non-crystalline InGaZnO4 formed by cooling at 3 kelvin per picosecond, Ga atom (bonded to 4 O; 2.51 Å from the defect) at interstitial H (charge -1; as a hydroxyl; nearest metals Ga at 2.4 Å, Ga at 2.5 Å, Zn at 2.5 Å, Ga at 2.8 Å and In at 2.8 Å)
functional: r²SCAN
remark: not checked against measurements; a learned potential made the glass; the structure isn't a minimum in HSE06; metals trap two of the electrons, and in HSE06 such forms are almost never as stable as charge +1; includes a lasting rearrangement of the glass; without the cell's charged background, about 0.2 eV higher per unit of positive charge; with the core hole its sign may differ
Ga 1s binding energy shift in the initial-state approximation, relative to the Ga mean in the pristine film: -0.04 eV
initial-state Ga 1s core-level binding energy shift relative to the same atom in the defect-free structure: -0.04 eV

a-In–Ga–Zn–O with cation ratio In:Ga:Zn = 1:3:2, Ga atom (bonded to 4 O; 3.06 Å from the defect) at an O vacancy holding two H (charge 0; as two H on metals; the missing O was bonded to 2 In and 1 Ga; nearest metals In at 1.8 Å, Ga at 1.8 Å, In at 2.3 Å, Ga at 3.1 Å and Ga at 3.2 Å)
functional: r²SCAN
remark: not checked against measurements; a learned potential made the glass; with the core hole its sign may differ
Ga 1s binding energy shift in the initial-state approximation, relative to the Ga mean in the pristine film: 0.05 eV
initial-state Ga 1s core-level binding energy shift relative to the same atom in the defect-free structure: -0.04 eV

Ga2O3 with an amorphous structure, Ga atom (bonded to 4 O; 3.59 Å from the defect) at an O vacancy (charge 0; the missing O was bonded to 3 Ga; nearest metals Ga at 1.4 Å, Ga at 1.5 Å, Ga at 2.3 Å, Ga at 3.2 Å and Ga at 3.6 Å)
functional: r²SCAN
remark: not checked against measurements; a learned potential made the glass; with the core hole its sign may differ
Ga 1s binding energy shift in the initial-state approximation, relative to the Ga mean in the pristine film: -0.58 eV
initial-state Ga 1s core-level binding energy shift relative to the same atom in the defect-free structure: -0.25 eV

amorphous In-Ga-Zn oxide (In:Ga:Zn = 1:1:2), Ga atom (bonded to 5 O; 3.69 Å from the defect) at interstitial H (charge -1; as a hydroxyl; nearest metals Zn at 2.4 Å, Zn at 2.5 Å, Zn at 2.6 Å, In at 2.8 Å and Zn at 3.1 Å)
functional: r²SCAN
remark: not checked against measurements; a learned potential made the glass; it may ionize in a larger cell; metals trap two of the electrons, and in HSE06 such forms are almost never as stable as charge +1; without the cell's charged background, about 0.2 eV higher per unit of positive charge; with the core hole its sign may differ
Ga 1s binding energy shift in the initial-state approximation, relative to the Ga mean in the pristine film: -0.08 eV
initial-state Ga 1s core-level binding energy shift relative to the same atom in the defect-free structure: 0.12 eV

a-In–Ga–Zn–O with cation ratio In:Ga:Zn = 3:1:1, Ga atom (bonded to 4 O; 3.87 Å from the defect) at interstitial H (charge -1; as H on metal; nearest metals In at 1.8 Å, In at 2.2 Å, Ga at 2.9 Å, In at 3.0 Å and Zn at 3.7 Å)
functional: r²SCAN
remark: not checked against measurements; a learned potential made the glass; usually not the lowest form at this charge; includes a lasting rearrangement of the glass; without the cell's charged background, about 0.2 eV higher per unit of positive charge; with the core hole its sign may differ
Ga 1s binding energy shift in the initial-state approximation, relative to the Ga mean in the pristine film: 0.04 eV
initial-state Ga 1s core-level binding energy shift relative to the same atom in the defect-free structure: 0.08 eV

a-In-Ga-O (cation ratio In:Ga = 1:2), Ga atom (bonded to 5 O; 3.95 Å from the defect) at an O vacancy (charge 0; the missing O was bonded to 2 In and 2 Ga; nearest metals Ga at 1.5 Å, In at 1.9 Å, In at 2.3 Å, Ga at 2.5 Å and Ga at 3.4 Å)
functional: r²SCAN
remark: not checked against measurements; a learned potential made the glass; with the core hole its sign may differ
Ga 1s binding energy shift in the initial-state approximation, relative to the Ga mean in the pristine film: -0.15 eV
initial-state Ga 1s core-level binding energy shift relative to the same atom in the defect-free structure: -0.06 eV

amorphous Ga-Zn oxide (Ga:Zn = 5:1), Ga atom (bonded to 4 O; 3.83 Å from the defect) at an O vacancy (charge 0; the missing O was bonded to 3 Ga; nearest metals Ga at 1.6 Å, Ga at 1.6 Å, Ga at 2.3 Å, Ga at 3.3 Å and Ga at 3.7 Å)
functional: r²SCAN
remark: not checked against measurements; a learned potential made the glass; with the core hole its sign may differ
Ga 1s binding energy shift in the initial-state approximation, relative to the Ga mean in the pristine film: -0.17 eV
initial-state Ga 1s core-level binding energy shift relative to the same atom in the defect-free structure: 0.09 eV

amorphous In-Ga-Zn oxide (In:Ga:Zn = 2:1:2), Ga atom (bonded to 4 O; 3.60 Å from the defect) at an O vacancy holding one H (charge +1; as H on metal; the missing O was bonded to 1 In, 1 Ga and 1 Zn; nearest metals Ga at 1.6 Å, Zn at 2.0 Å, In at 2.4 Å, Zn at 3.5 Å and Zn at 3.7 Å)
functional: r²SCAN
remark: not checked against measurements; a learned potential made the glass; without the cell's charged background, about 0.2 eV higher per unit of positive charge; with the core hole its sign may differ
Ga 1s binding energy shift in the initial-state approximation, relative to the Ga mean in the pristine film: 0.33 eV
initial-state Ga 1s core-level binding energy shift relative to the same atom in the defect-free structure: 0.27 eV